DFT results

PBEsol on rescaled r2SCAN geometries predicts that Br interstitial migration in CoSi in P2₁3, No. 198 (Br kicks out Co and takes its lattice site en route) (remark: not checked against measurements; the small cell strains the interstitial, raising its energy; the small cell strains the saddle, raising its energy; an unconverged hop may be higher) has a migration barrier for 3D diffusion without ZPE correction of 0.99 eV and a ZPE-corrected 3D migration barrier (ZPE from r2SCAN) of 0.99 eV.
RPBE on rescaled r2SCAN geometries predicts that P migration by the interstitial mechanism in TiC in Fm-3m (at rest P takes a site of C and pushes that atom out) (remark: not checked against measurements; the lowest interstitial has a host atom off its site, which may take a high barrier to reach; in the undisturbed crystal it would dissolve less, bind to vacancies more strongly and perhaps move faster; a lower path may have been missed; reaching this path from the most stable site may cost more) has a migration barrier for 3D diffusion without ZPE correction of 3.40 eV and a ZPE-corrected 3D migration barrier (ZPE from r2SCAN) of 3.40 eV.
RPBE on rescaled r2SCAN geometries gives S migration by the interstitial mechanism in MoSi2 in I4/mmm (remark: not checked against measurements) a migration barrier for 3D diffusion without ZPE correction of 1.17 eV and a ZPE-corrected 3D migration barrier (ZPE from r2SCAN) of 1.13 eV.
PBEsol on rescaled r2SCAN geometries predicts that Cl interstitial migration in WN in Pm-3m, No. 221 (resting state: Cl_N + kicked-out N) (remark: not checked against measurements; the lowest interstitial has a host atom off its site, which may take a high barrier to reach; in the undisturbed crystal it would dissolve less, bind to vacancies much more strongly and perhaps move faster; a lower path may have been missed) has a migration barrier for 3D diffusion without ZPE correction of 4.84 eV and a ZPE-corrected 3D migration barrier (ZPE from r2SCAN) of 4.82 eV.
RPBE on rescaled r2SCAN geometries predicts that C migration by the interstitial mechanism in Ti2AlN in P63/mmc (at rest C takes a site of N and pushes that atom out) (remark: not checked against measurements; the lowest interstitial has a host atom off its site, which may take a high barrier to reach; in the undisturbed crystal it would dissolve less, bind to vacancies more strongly and perhaps move faster; reaching this path from the most stable site may cost more) has a migration barrier for 3D diffusion without ZPE correction of 4.32 eV and a ZPE-corrected 3D migration barrier (ZPE from r2SCAN) of 4.29 eV.
RPBE on rescaled r2SCAN geometries gives Br interstitial migration in VSi₂ in P6₂22, No. 180 (resting state: Br_Si + kicked-out Si) (remark: not checked against measurements; the lowest interstitial has a host atom off its site, which may take a high barrier to reach; in the undisturbed crystal it would dissolve less, bind to vacancies much more strongly and perhaps move faster; the small cell strains the saddle, raising its energy) a migration barrier for 3D diffusion without ZPE correction of 1.56 eV and a ZPE-corrected 3D migration barrier (ZPE from r2SCAN) of 1.56 eV.
r2SCAN+rVV10 on rescaled r2SCAN geometries predicts that I interstitial migration in Pt in Fm-3m, No. 225 (I kicks out Pt and takes its lattice site en route) (remark: not checked against measurements; run without spin, though r2SCAN would give the crystal moments; the small cell strains the interstitial, raising its energy; the small cell strains the saddle, raising its energy) has a migration barrier for 3D diffusion without ZPE correction of 0.52 eV and a ZPE-corrected 3D migration barrier (ZPE from r2SCAN) of 0.51 eV.
r2SCAN+rVV10 on rescaled r2SCAN geometries predicts that C interstitial migration in Re in P6₃/mmc, No. 194 (remark: the same calculation in r2SCAN missed its lab check on diffusivities) has a migration barrier for 3D diffusion without ZPE correction of 2.93 eV and a ZPE-corrected 3D migration barrier (ZPE from r2SCAN) of 2.89 eV.